First-principles data

PBEsol + defect scattering theory gives off-center C on W's site in wolfram (W) (No. 229) (remark: spin-orbit coupling would change it) a residual resistivity per atomic percent in the dilute limit of 10.6 μΩ cm per at.%.

HSE06 ΔSCF on r²SCAN geometries gives an O atom (neighbours Zn at 1.92 Å (which has 4 O), Zn at 1.96 Å (4 O), In at 2.27 Å (5 O), In at 2.27 Å (6 O); 2.49 Å from the defect) at an O vacancy (charge +2; the missing O was bonded to 2 In and 1 Zn; nearest metals In at 2.2 Å, Zn at 2.5 Å, Ga at 2.9 Å, In at 3.4 Å and Zn at 3.5 Å) in a-InGaZnO4 (cooling rate 3 K/ps) (remark: not checked against measurements; a learned potential made the glass; without the cell's charged background, about 0.2 eV higher per unit of positive charge) a ΔE_B(O 1s) with respect to the pristine-film O average of 0.38 eV.

HISS predicts that As on N's site in beta-Si3N4 (P63/m) (on the N site with 3 Si neighbours at a mean 1.74 Å, net spin 1 μB at charge -3 and 0 μB at charge -4) (remark: it has rearranged away from the named sites; one charge is never the lowest (negative U); an unsure charge correction) has a mass-weighted atomic displacement between the relaxed -3 and -4 charge states of 4.01 amu^½ Å and a largest atom displacement on changing charge state, -3/-4 of 0.37 Å.

ωB97M-V//PBE0-D3(BJ) gives the gas-phase reaction Sn(NiPr2)4 → SnH(NiPr2)3 + iPrN=CMe2 (remark: not checked against measurements) a ΔrH(298 K) of 29.1 kJ mol⁻¹, a Gibbs free energy of reaction at 298 K and 1 bar of -43 kJ mol⁻¹, a Gibbs free energy of reaction at 500 K and 1 bar of -90 kJ mol⁻¹ and a Gibbs free energy of reaction at 700 K and 1 bar of -135 kJ mol⁻¹.

r²SCAN gives the Si adatom on the Si-terminated C54 TiSi2(111) surface (top atoms shifted to the lowest form found in the cut's own cell, with a the shortest axis and c the longest) (remark: not checked against measurements; a lower path may exist; the path runs obliquely to this direction) a hTST prefactor for jumps in the [-110] direction of 3.7 THz and a magnitude of the imaginary mode frequency at the saddle point for the hop along [-110] of 3.6 THz.

ωB97M-V//r²SCAN+rVV10 predicts that the etch step CH3Cl(g) → CH3 (on 1 O) + Cl (on 2 Hf) (CH3Cl breaking its C-Cl bond) on clean monoclinic HfO2(001) surface (1.06 nm² cell) (remark: not checked against measurements; the surface is metastable, as it has a lower form) has an adsorption energy of the unreacted molecule (negative = exothermic) of -0.92 eV and a ΔE from the separated reactants to the product of -2.14 eV.

rev-vdW-DF2 predicts that the loss of one H atom from adsorbed CHNH2 to the N/Ti-terminated TiN(100) surface, leaving CNH2* and H* (remark: not checked against measurements) has a surface reaction energy ΔE, each adsorbate in its own cell of 1.19 eV.

LAK on r²SCAN geometries gives a Zn atom (bonded to 4 O; 2.62 Å from the defect) at interstitial H (charge +1; as a hydroxyl; nearest metals Zn at 2.4 Å, Zn at 2.5 Å, Zn at 2.5 Å, Zn at 2.6 Å and Zn at 2.6 Å) in a-GaZnO (Ga:Zn = 1:5) (remark: such values missed their lab check; a learned potential made the glass) a QCC C_Q for Zn-67 of 29.1 MHz.

ωB97X-D3(BJ) predicts that gaseous Zr(NEtMe)4⁺ (doublet, cation of: tetrakis(ethylmethylamido)zirconium (TEMAZ)) has a zero-point energy E_ZP of 12.078 eV.

HSE06-D3(BJ)//r²SCAN+rVV10 gives the reaction Ga(CH3)2* + F* + Al(CH3)3(g) → Ga(CH3)3* + AlF(CH3)2(g) at a top Ga atom (originally bonded to 5 F) on amorphous GaF3 (1.39 nm² cell) (remark: not checked against measurements; a state may be metastable; one site of one small amorphous model) a reaction energy of the ligand's uptake of -0.59 eV.

B2GP-PLYP-D3(BJ)//ωB97X-D3(BJ) gives gas-phase RhFCl2 fragmenting into RhFCl and atomic chlorine (remark: not checked against measurements) a bond cleavage energy at 0 K of 2.00 eV.

r²SCAN+rVV10 predicts that 2-atom silver cluster on the (111) surface of silicon, each top Si atom capped by one H (lowest heaped or upright form) has a min. d(Ag–Ag), intracluster of 2.54 Å, a shortest bond length to surface H of 1.87 Å, a total Bader charge of the cluster of -0.04 e, a net Hirshfeld spin moment of the cluster of 0.0 Bohr magnetons and a metal–support adhesion energy of the whole cluster, with the free cluster held in its adsorbed shape (positive if bound) of 0.77 eV.

r²SCAN+rVV10 gives a gain peak (mostly the Ge-H stretch of GeH bonded to three Ge; the higher in wavenumber of 2 such) in the infrared difference spectrum (after less before, reacting groups only, field normal to the surface, 20 cm-1 line width) of the step H2S(g) → SH* + H* (at two bonded surface atoms (bare Ge and bare Ge)) on otherwise H-covered Ge(110) (1.4 nm² cell) (remark: the product may have lower forms) a harm. freq. of 2081 cm^-1.

rev-vdW-DF2 gives acac ligand loss from AlH(acac)* to give AlH* and acac* on Al3Sc(111) with Al/Sc termination (acac: acetylacetonate) (remark: this method puts whole depositions too far uphill) a surface reaction energy ΔE, each adsorbate in its own cell of 0.14 eV.

HSE gives Si_2O≡Si dangling bond near the interface in Si(001)/SiO2/HfO2 (0.5 Å into the Si from interface 4, the lower (001) face of Si against SiO2, total charge 0, reaction: Si• + H2O → Si-OH + H) (remark: one path at one site in one model; the molecule starts bonded to another atom; the released atom ends up bonded, not free; not checked against measurements) an initial-state energy, E_IS, with the lone neutral dangling bond and H2O in the gas phase as the energy zero of -1.14 eV.

r²SCAN+rVV10 predicts that hydroxylated α-Al2O3(0001) (15.3 bridging OH per nm²) with adsorbed CrO2Cl2 (coverage 0.73 per nm², intact) (remark: not checked against measurements; the gap nearly closes, so it's sensitive to the cell and method) has an adsorption energy, defined as E(adsorbate/surface) − E(surface) − E(free adsorbate) of -0.54 eV.